DFT results

Q: What does r2SCAN give for Ti3W2Si3C in P63/mcm?
A: The crystallographic density Dx is 8.27 g/cm^3, the E_hull (compound itself excluded from the hull) is -22 meV/atom, the cohesive energy is 6.41 eV atom⁻¹ and the density of states at the Fermi level is 0.55 per eV per atom.

Q: What does r2SCAN give for ScZrN2 in P4/mmm?
A: The crystallographic density Dx is 5.83 g/cm^3, the E_hull (compound itself excluded from the hull) is -7 meV/atom, the cohesive energy is 6.93 eV atom⁻¹ and the density of states at the Fermi level is 0.21 per eV per atom.

Q: What does r2SCAN+rVV10 give for Sn2SiSe4 in P212121?
A: The crystallographic density Dx is 4.89 g/cm^3, the E_hull (compound itself excluded from the hull) is 30 meV/atom and the cohesive energy is 3.66 eV atom⁻¹.

Task: estimate the r2SCAN result for FeV3N4 in Cm.
Answer: crystallographic density Dx 6.14 g/cm^3, E_hull (compound itself excluded from the hull) 116 meV/atom, cohesive energy 5.67 eV atom⁻¹ and density of states at the Fermi level 0.20 per eV per atom

Task: estimate the PBEsol result for Cu2Ga in R3m.
Answer: crystallographic density Dx 8.68 g/cm^3 and density of states at the Fermi level 0.18 per eV per atom

Task: estimate the r2SCAN result for Ti4Mo2CoAl in R-3m.
Answer: crystallographic density Dx 6.48 g/cm^3, cohesive energy 5.08 eV atom⁻¹ and density of states at the Fermi level 0.692 per eV per atom

Q: What does r2SCAN give for Sr9Ru16O48(O2)2 in P-1?
A: The crystallographic density Dx is 5.01 g/cm^3, the E_hull (compound itself excluded from the hull) is 18 meV/atom and the cohesive energy is 5.06 eV atom⁻¹.

Q: What does r2SCAN give for Tl2MgSiO4 in Pc?
A: The crystallographic density Dx is 7.07 g/cm^3, the E_hull (compound itself excluded from the hull) is 32 meV/atom and the cohesive energy is 4.92 eV atom⁻¹.

Task: estimate the r2SCAN result for Hf2ZrGe3 in Pnma.
Answer: crystallographic density Dx 10.03 g/cm^3, E_hull (compound itself excluded from the hull) 11 meV/atom, cohesive energy 5.76 eV atom⁻¹ and density of states at the Fermi level 0.15 per eV per atom

Task: estimate the r2SCAN+rVV10 result for Na2Ba2O3 in R-3m.
Answer: crystallographic density Dx 4.89 g/cm^3, E_hull (compound itself excluded from the hull) 4 meV/atom and cohesive energy 4.39 eV atom⁻¹

Q: What does r2SCAN give for IrSn3 in Cmce?
A: The crystallographic density Dx is 10.39 g/cm^3, the cohesive energy is 4.40 eV atom⁻¹ and the density of states at the Fermi level is 0.294 per eV per atom.

Q: What does r2SCAN give for MAX-phase Cr2AlC?
A: The crystallographic density Dx is 5.27 g/cm^3, the E_hull (compound itself excluded from the hull) is -7 meV/atom, the cohesive energy is 4.68 eV atom⁻¹ and the density of states at the Fermi level is 0.44 per eV per atom.
As measured, it has a density of 5.23 g/cm³ (theoretical (full) density).

Task: estimate the r2SCAN+U result for orthorhombic Pr2NiO4 in Cmce.
Answer: crystallographic density Dx 7.19 g/cm^3 and E_hull (compound itself excluded from the hull) 11 meV/atom

Task: estimate the r2SCAN+rVV10 result for Ag15InSn7TcSe8S16 in P1.
Answer: crystallographic density Dx 5.30 g/cm^3, E_hull (compound itself excluded from the hull) 105 meV/atom and cohesive energy 3.43 eV atom⁻¹

Q: What does r2SCAN give for Fe6Co4AuGa in P4/mmm?
A: The crystallographic density Dx is 9.50 g/cm^3, the E_hull (compound itself excluded from the hull) is 67 meV/atom, the cohesive energy is 4.56 eV atom⁻¹ and the density of states at the Fermi level is 0.43 per eV per atom.

Q: What does r2SCAN give for In3Ir(BO3)4 in P-1?
A: The crystallographic density Dx is 6.30 g/cm^3, the E_hull (compound itself excluded from the hull) is 38 meV/atom and the cohesive energy is 5.76 eV atom⁻¹.